Calculated properties

Q: What does r²SCAN give for an O atom (bonded to 4 In at 2.08 to 2.51 Å) in amorphous In2O3 (defect-free, quenched sample 6) (remark: such values missed their lab check; a learned potential made the glass)?
A: The ¹⁷O quadrupole coupling constant (C_Q) is 2.87 MHz and the electric-field-gradient (EFG) asymmetry η is 0.14.

Task: estimate the HSE06 on r²SCAN+rVV10 geometries result for tetragonal (P42/nmc) HfO2 with Ba on 6.25% of the cation sites and W on 6.25% of the cation sites (stress-free, one quasi-random Hf28Ba2W2O64 cell) (remark: not checked against measurements; the tetragonal cell is distorted, and is tetragonal only on average).
Answer: theoretical bandgap (counting any defect levels) 4.2 eV

Q: What does harmonic transition-state theory on RPBE//rev-vdW-DF2 give for the reaction Si2H6* → SiH3SiH2* + H* on Si-terminated tetragonal WSi2(112) precovered with 16.9 F per nm² (1.24 nm² cell) (remark: the layer has a lower arrangement that the search missed; the surface itself rearranges; counts from the reactant's rearranged layer; the top may be too high, as its layer is in a higher form than the reactant's; may include a further rebuilding of the surface)?
A: The log10 of the reactive uptake coefficient at 300 °C, excluding site blocking by the layer is -24.7.

Q: What does DD-r²SCAN give for a boron–aluminum defect pair (B_{Si}–Al_{Si}) in sinoite (disilicon dinitride oxide) (lowest-energy configuration for each charge state) (remark: the supercell may bias an open shell's anisotropy; not checked against measurements)?
A: The ∂E^f/∂ε_biax, (001) plane, tensile ε > 0, q = -1, EF = VBM is 15 meV/% and the rate of change of formation energy with axial tensile strain, stress applied along [100] only, charge -1, electron chemical potential at the valence band maximum is -15 meV/%.

Task: estimate the HSE result for a zirconium–silicon defect pair (Zr_{Hf}–Si_{Hf}) in m-hafnium(IV) oxide (charge -1, spin 1/2, about C1 symmetry, nucleus: O with 1 Si at 1.67 Å and 2 Hf at 2.10 to 2.18 Å, 1.67 Å from the atom with the most spin).
Answer: p-orbital spin population in the atom's PAW sphere 0.040 electrons

Q: What does HSE give for a •C≡Si3 center with O added close to the SiO2/4H-SiC{0001} interface (1.0 Å inside 4H-SiC from interface 2, SiO2/4H-SiC on the (000-1) C face) (remark: one site in one model; the site was built around H, so may be tight; a lower structure may be missing; the passivant also bonds to other atoms; not checked against measurements)?
A: The binding energy Eb referenced to an isolated O atom, positive for a bound state, with the defect charge unchanged at -1 is 3.67 eV and the O binding energy Eb (free-atom reference, positive if bound, EF at the 4H-SiC CBM) is 3.67 eV.

Q: What does HSE give for a Si dangling bond (backed by two Si and one O) near the interface of HfO2 on Si(001) (0.4 Å into the Si from interface 1, the upper (001) face of Si against HfO2, total charge 0, reaction: Si• + NH3 → Si-NH2 + H) (remark: one path at one site in one model; the bonds that change differ from those named; the released atom ends up bonded, not free; the products have a lower arrangement; not checked against measurements)?
A: The final-state energy relative to the isolated neutral dangling bond and gas-phase NH3 is 0.44 eV.

Task: estimate the r²SCAN result for a Zn atom (bonded to 5 O; 3.90 Å from the defect) at an O vacancy (charge 0; the missing O was bonded to 2 Ga and 1 Zn; nearest metals Ga at 1.0 Å, Ga at 2.0 Å, Zn at 2.4 Å, Zn at 3.1 Å and Zn at 3.6 Å) in amorphous oxide with a metal composition of In:Ga:Zn = 1:3:6 (remark: such values missed their lab check; a learned potential made the glass).
Answer: ⁶⁷Zn quadrupolar coupling constant C_Q 9.7 MHz and electric-field-gradient (EFG) asymmetry η 0.43

Task: estimate the HSE06 on r²SCAN geometries result for an O atom (bonded to 4 In; 3.68 Å from the defect) at an O vacancy (charge +2; the missing O was bonded to 4 In; nearest metals In at 2.1 Å, In at 2.4 Å, In at 2.4 Å, In at 2.7 Å and In at 3.6 Å) in amorphous In-Ga-Zn oxide (In:Ga:Zn = 10:1:1) (remark: such values missed their lab check; a learned potential made the glass).
Answer: ¹⁷O quadrupole coupling constant (C_Q) 2.29 MHz

Q: What does harmonic transition-state theory on RPBE//rev-vdW-DF2 give for the reaction Ti(CH3CH(CH3)O)4* → TiO(CH3CH(CH3)O)3* + CH3CHCH3* on N/Ti-terminated TiN(100)?
A: The lg(k_fwd/s⁻¹) at 200 °C is 2.9, the lg(k_fwd/s⁻¹) at 300 °C is 4.8, the lg(k_fwd/s⁻¹) at 400 °C is 6.2, the 300 °C reverse rate constant per site at unit coverages, log10(k/s⁻¹) is -2.6 and the log10 of the fraction of gas-phase collisions with the surface that lead to reaction at 300 °C is -15.8.

Q: What does r²SCAN+rVV10 give for tetragonal (P42/nmc) HfO2:Al,H with Al at a cation-site fraction of 6.25% and H at an anion-site fraction of 3.12% (zero pressure, one Hf30Al2O62H2 SQS)?
A: The volume/cation is 32.73 Å³.

Task: estimate the HISS result for an O vacancy with added N near the interface of La-doped HfO2/SiO2 on Si(001) (d = 0.2 Å into a-HfO2 from the first SiO2/HfO2 interface (interface 2)) (remark: one site in one model; includes a wider rearrangement of the stack; a lower structure may be missing; not checked against measurements).
Answer: nitrogen binding energy referenced to the free atom for a Fermi level at the silicon valence band edge (positive when bound) 1.47 eV, N detachment energy to a free atom (electron chemical potential at Si midgap, positive if bound) 3.56 eV and binding energy relative to an isolated N atom with the Fermi level at the Si conduction band minimum (positive = bound) 5.68 eV

Task: estimate the RPBE//r²SCAN+rVV10 result for the removal of one surface atom as SiF3(g) on 4H-SiC(11-20), clean before adsorbing 11.2 F nm⁻² (1.07 nm² surface cell) (remark: not checked against measurements; a rebuilt layer, which a real surface needn't reach; an upper bound).
Answer: ΔE_removal at the most favorable site found, with any ligands drawn from the surface 2.86 eV

Task: estimate the HSE06-D3(BJ)//r²SCAN+rVV10 result for the reaction O-Ti(OtBu)3* + H2O → O-Ti(OH)(OtBu)2* + tBuOH (co-reactant's ligand exchange; following O-H* + Ti(OtBu)4 → O-Ti(OtBu)3* + tBuOH; the grafted Ti is bonded to one O and one OH of the surface) on anatase TiO2(001) ALD starting surface with 4.7 terminal hydroxyls (OH) per nm² (1.28 nm² surface cell) (remark: not checked against measurements).
Answer: adsorption energy before reaction, E(adsorbed) − E(separated) -0.61 eV, reaction energy from separated reactants to separated products 0.46 eV, reaction energy for the lowest-energy site found, between separated reactants and separated products 0.18 eV, reaction energy from separated reactants to adsorbed products, before desorption -0.17 eV and energy of desorption of the gaseous product 0.62 eV

Task: estimate the r²SCAN+rVV10 result for H-covered Nb(110) at a coverage of 19.6 H atoms/nm², starting from the clean surface (0.92 nm² surface cell) (remark: from a provisional projection).
Answer: initial-state average ICOHP of the back bonds to Nb left unbroken, for surface Nb that gains 1 added H neighbours -1.89 eV and average back-bond ICOHP to Nb after surface modification (unbroken bonds, surface Nb with 1 added H) -1.77 eV

Task: estimate the RPBE result for a 2-atom In cluster on bare TaC(100) (lowest form found, unreacted with the surface) (remark: the same calculation in r2SCAN+rVV10 missed its lab check).
Answer: cluster binding energy per atom vs. separated adatoms on the surface (positive = bound) 0.24 eV, adatom detachment energy (one atom, final state an isolated adatom) 0.48 eV and cluster binding energy per atom with respect to atoms in vacuum (> 0 if bound) 1.94 eV

Q: What does r²SCAN give for an O atom (bonded to 2 In and 2 Zn at 1.92 to 2.28 Å) in amorphous In-Zn-O with In:Zn = 1:3 (sample 6, generated by quenching, no defect introduced) (remark: such values missed their lab check; a learned potential made the glass)?
A: The ¹⁷O quadrupole coupling constant (C_Q) is -2.48 MHz and the electric-field-gradient (EFG) asymmetry η is 0.24.

Task: estimate the PBE0-D3(BJ) on r²SCAN+rVV10 geometries result for the reaction Si-CH3 + HBr → Si-Br + CH4 of one molecule with one Si-CH3 bond in amorphous porous organosilicate (SiCOH) with a 2:3 molar ratio of methyl groups to silicon (Si27C18O45H54 structural model) (one bond selected for low E_product, r = 1.84 Å, θ(Si–C–X) = 110°/111°/111°, nearest neighbors of attacked Si: 3 O and 1 C, of leaving C: 3 H and 1 Si) (remark: barely checked against measurements; the glass is a bond-switching model; probably about 0.2 eV too low, to judge by coupled cluster on molecules).
Answer: transition-state energy relative to the gas-phase molecule and pristine glass 1.55 eV and reaction barrier measured from the molecule's most stable state beside the bond 1.81 eV

Task: estimate the PBE0-D3(BJ)/SMD//B3LYP-D4 result for Ge-O bond cleavage of Ge(OH)F2-OSiH3 (model of SiGe oxide) by H2O2 in water, O-O bond of the H2O2 preserved (extra explicit waters: 3, etchant: 1 M, mechanism: associative) (remark: this method missed its lab check; no saddle was found, so a constrained structure stands in for it; in ωB97M-V/SMD it lies below a neighboring minimum, so is no barrier from that side).
Answer: relative Gibbs energy of TS1 (Ge-O formation, 25 °C, separated reactants taken as zero) 22.5 kJ/mol

Q: What does rev-vdW-DF2 give for SiH3CH3(ads) on (Ni,Si)-terminated NiSi(111) with Cl preadsorbed at 6.9 nm⁻² (surface cell area 1.16 nm²) (remark: this method missed its lab check on clean surfaces)?
A: The Ead (negative = bound) is -0.42 eV.

Task: estimate the r²SCAN result for the 102 O atoms in amorphous oxide with a metal composition of In:Ga:Zn = 2:3:1 (sample 7, generated by quenching, no defect introduced) (remark: not checked against measurements; a learned potential made the glass).
Answer: average initial-state O 1s binding energy shift of the 3 atoms coordinated by 2 Ga, relative to the average over all O atoms -0.41 eV, initial-state O 1s BE shift vs. the overall O mean, averaged over the 11 atoms with 2 Ga and 1 Zn nearest neighbors -0.16 eV, average initial-state O 1s binding energy shift of the 5 atoms coordinated by 3 Ga, relative to the average over all O atoms 0.31 eV, initial-state O 1s BE shift vs. the overall O mean, averaged over the 11 atoms with 2 In and 1 Ga nearest neighbors -0.13 eV, initial-state O 1s BE shift vs. the overall O mean, averaged over the 4 atoms with 2 In and 2 Ga nearest neighbors 0.46 eV and site-averaged initial-state O 1s core-electron binding energy (CEBE) shift in the 2 In + 1 Ga + 1 Zn coordination environment (6 sites, zero at the mean of all O) -0.01 eV

Task: estimate the HSE06 on r²SCAN geometries result for an In atom (bonded to 5 O; 2.54 Å from the defect) at an O vacancy holding two H (charge +2; as one H on metal and a hydroxyl; the missing O was bonded to 2 Ga; nearest metals Ga at 1.8 Å, Ga at 2.0 Å, Ga at 2.7 Å, In at 3.3 Å and In at 3.5 Å) in amorphous In-Ga-O with In:Ga = 1:2 (remark: such values missed their lab check, which had only other elements; a learned potential made the glass).
Answer: ¹¹⁵In quadrupolar coupling constant C_Q 317 MHz

Task: estimate the r²SCAN result for Ir on Si's site at the 90° Shockley partial in cubic elemental silicon (Si) in Fd-3m (Burgers vector 1/6⟨112⟩, line along ⟨110⟩, glide plane (111), core structure: glide set, with the double-period reconstruction, one defect per 15.4 Å of line) (remark: this method missed its lab check).
Answer: Eb to the dislocation (Eb > 0 attractive), EF at midgap, q_core = -1, q_bulk = +1 0.67 eV, segregation energy to the dislocation for charge state +1, sign chosen so that positive means attraction 0.10 eV, segregation energy to the dislocation for charge state 0, sign chosen so that positive means attraction 0.47 eV and segregation energy to the dislocation for charge state -1, sign chosen so that positive means attraction 1.10 eV

Q: What does r²SCAN ΔSCF give for an In atom (neighbours O at 2.11, 2.15, 2.15 and 2.27 Å; H at 1.83 Å; nearest metal Zn at 3.12 Å; 1.83 Å from the defect) at an O vacancy holding one H (charge +1; as H on metal; the missing O was bonded to 3 In; nearest metals In at 2.0 Å, In at 2.3 Å, In at 2.3 Å, Zn at 3.0 Å and In at 3.4 Å) in amorphous In-Zn-O with In:Zn = 5:1 (remark: not checked against measurements; a learned potential made the glass; without the cell's charged background, about 0.2 eV higher per unit of positive charge)?
A: The In 3d chemical shift in binding energy, referenced to the average of all In sites in the defect-free film is 0.35 eV.